DFT results

According to r2SCAN+rVV10, a surface Mo atom (bonded to H, O and 10 Mo; 1.1 Å below the adsorbate-free surface's top heavy atom) beside reacted HF (split into F (on Mo) and H (on Mo)) on p(2×1)-O/Mo(110) (0.5 ML, threefold hollow) (surface coverage 0.89 nm⁻²) (remark: other products may be lower) has a Mo-H bond distance of 1.86 Å, a Mo-O bond distance of 2.05 Å, a smallest bond length d(Mo–Mo) of 2.65 Å and a max. Mo-Mo bond distance of 3.20 Å.